Q: What does DFT-r2SCAN give for NaNd₃SiS₇ (P6₃) (remark: 4f moments left out)?
A: The magnetization M is 0.00 μB/atom.

Q: What does DFT-r2SCAN give for MgRuGa2 (Fm-3m)?
A: The magnetization M is 0.00 μB/atom.

Task: estimate the r²SCAN+rVV10 result for CsBa₄Sn₄ (Pmmn) (remark: the magnetic order is undecided).
Answer: magnetization M 0.07 μB/atom

Task: estimate the DFT-r2SCAN result for TiV2C (Cmcm).
Answer: magnetization M 0.00 μB/atom

Q: What does DFT-HSE06 give for AcWN₃ (Amm2)?
A: The magnetization M is 0.00 μB/atom.

Q: What does DFT-r2SCAN give for CsYSc2Te4 (R-3m)?
A: The magnetization M is 0.00 μB/atom.

Task: estimate the DFT-r2SCAN result for LaPd₁₅Bi₄ (P4/mmm).
Answer: magnetization M 0.00 μB/atom

Q: What does r²SCAN+rVV10 give for U₂V₂O₉(SeO₄)₂ (P1̄)?
A: The magnetization M is 0.00 μB/atom.

Q: What does r²SCAN+rVV10 give for Y6ZrN6F2 (R-3m)?
A: The magnetization M is 0.00 μB/atom.

Task: estimate the r²SCAN+rVV10 result for Ga₄Ge₉P₁₀Te₃ (Pm3̄).
Answer: magnetization M 0.00 μB/atom

Task: estimate the DFT-r2SCAN result for K₆Pt₂Au(HSO₃)(SO₃)₃Cl₄ (P1).
Answer: magnetization M 0.00 μB/atom

Task: estimate the r²SCAN+rVV10 result for Cs₂W₃O₈F₄ (C2).
Answer: magnetization M 0.00 μB/atom